Hf$_{4}$Ir$_{2}$Co (space group R$\bar{3}$m, No. 166); PET-OMat-S (machine-learned potential) (remark: without LO-TO splitting); top zone-centre optical mode 161 1/cm
ScHfIn$_{4}$ (space group F$\bar{4}$3m, No. 216); DFT-PBEsol (remark: without LO-TO splitting); top zone-centre optical mode 263 1/cm
GeBi$_{2}$Sb$_{2}$Te$_{7}$ (space group P$\bar{3}$m1, No. 164); rVV10 (remark: without LO-TO splitting); top zone-centre optical mode 155 1/cm
In4NP2As (space group Pmm2); PET-MAD-S 1.6 (machine-learned potential) (remark: without LO-TO splitting); top zone-centre optical mode 485 1/cm
Mo$_{3}$Au$_{2}$ (space group I4/mmm, No. 139); PET-MAD-S 1.6 (machine-learned potential) (remark: without LO-TO splitting); top zone-centre optical mode 221 1/cm
urea phase IV (CH$_{4}$N$_{2}$O); rVV10 (remark: without LO-TO splitting); top zone-centre optical mode 3476 1/cm
ordered Ba$_{0.5}$Sr$_{0.5}$PtSi (space group P$\bar{6}$m2, No. 187); PET-OMAD-S (machine-learned potential) (remark: without LO-TO splitting); top zone-centre optical mode 336 1/cm
Co$_{2}$Pt$_{2}$PdNi (space group P4mm, No. 99); EAM (force field) (remark: without LO-TO splitting); top zone-centre optical mode 250 1/cm
MnTl$_{12}$ (space group Im$\bar{3}$, No. 204); SevenNet-l3i5 (machine-learned potential) (remark: without LO-TO splitting); top zone-centre optical mode 56 1/cm
Ba$_{2}$SrSn$_{3}$O$_{9}$ (space group Cmmm, No. 65); SevenNet-l3i5 (machine-learned potential) (remark: without LO-TO splitting); top zone-centre optical mode 691 1/cm
Cd$_{3}$Sn$_{2}$Se$_{2}$Te$_{3}$ (space group C2/m, No. 12); DFT-PBEsol (remark: without LO-TO splitting); top zone-centre optical mode 151 1/cm
HfZr$_{2}$Cu (space group P4/mmm, No. 123); PET-OMat-S (machine-learned potential) (remark: without LO-TO splitting); top zone-centre optical mode 176 1/cm
YAgAl (space group P6$_{3}$/mmc, No. 194); PET-OMat-S (machine-learned potential) (remark: without LO-TO splitting); top zone-centre optical mode 268 1/cm
K$_{6}$Na$_{6}$BiP$_{3}$ (space group Cm, No. 8); PET-MAD-S 1.6 (machine-learned potential) (remark: without LO-TO splitting); top zone-centre optical mode 209 1/cm
Y$_{6}$C$_{2}$N (space group C2/m, No. 12); SevenNet-l3i5 (machine-learned potential) (remark: without LO-TO splitting); top zone-centre optical mode 420 1/cm
La$_{2}$MnPd$_{3}$P$_{4}$ (space group P$\bar{4}$m2, No. 115); SevenNet-0 (machine-learned potential) (remark: not the ground state; without LO-TO splitting); top zone-centre optical mode 270 1/cm
Tl3MnCl5 (space group I4/mcm); HISS (remark: without LO-TO splitting); top zone-centre optical mode 296 1/cm
Nb$_{5}$CoSi$_{2}$ (space group P$\bar{4}$m2, No. 115); DFT-PBEsol (remark: without LO-TO splitting); top zone-centre optical mode 321 1/cm
Cd3Zn5S6Te2 (space group P3m1); SevenNet-0+D3(BJ) (machine-learned potential) (remark: without LO-TO splitting); top zone-centre optical mode 306 1/cm
Mn2Fe9Co (space group P-6m2); PET-OMat-S (machine-learned potential) (remark: without LO-TO splitting); top zone-centre optical mode 289 1/cm
CaAuF5 (space group P-1); SevenNet-0 (machine-learned potential) (remark: without LO-TO splitting); top zone-centre optical mode 558 1/cm
Hf$_{3}$V$_{2}$In$_{3}$ (space group Immm, No. 71); MACE-MPA-0 (machine-learned potential) (remark: without LO-TO splitting); top zone-centre optical mode 201 1/cm
Fe$_{2}$Co$_{2}$Ga (space group R$\bar{3}$m, No. 166); DFT-r2SCAN (remark: without LO-TO splitting); top zone-centre optical mode 275 1/cm
In$_{2}$Ge$_{5}$ (space group R$\bar{3}$m, No. 166); PET-OMat-S (machine-learned potential) (remark: without LO-TO splitting); top zone-centre optical mode 155 1/cm
ScAu$_{6}$Bi (space group P4/mmm, No. 123); SevenNet-l3i5 (machine-learned potential) (remark: doubtful: it relaxed to a cell whose proportions differ from the given one's by over 8%; without LO-TO splitting); top zone-centre optical mode 192 1/cm
ordered Ta$_{0.25}$Nb$_{0.75}$C (space group Pm$\bar{3}$m, No. 221); PET-MAD-S 1.6 (machine-learned potential) (remark: without LO-TO splitting); top zone-centre optical mode 481 1/cm
Sc$_{4}$IrCoAu$_{2}$ (space group R$\bar{3}$m, No. 166); MACE-MPA-0 (machine-learned potential) (remark: without LO-TO splitting); top zone-centre optical mode 216 1/cm
Sr2PtNi3 (space group R-3m); DFT-HSE06 (remark: without LO-TO splitting); top zone-centre optical mode 188 1/cm
C$_{34}$H$_{42}$N$_{6}$NiS$_{4}$ (space group P$\bar{1}$, No. 2); r2SCAN+D3(BJ) (remark: without LO-TO splitting); top zone-centre optical mode 3229 1/cm
FePtPd$_{3}$Ni$_{3}$ (space group Pmm2, No. 25); EAM (force field) (remark: without LO-TO splitting); top zone-centre optical mode 252 1/cm
Ga2B2N3P (space group R3m); PET-OMAD-S (machine-learned potential) (remark: without LO-TO splitting); top zone-centre optical mode 1102 1/cm
ZrV$_{2}$C$_{2}$ (space group Immm, No. 71); DFT-PBEsol (remark: without LO-TO splitting); top zone-centre optical mode 704 1/cm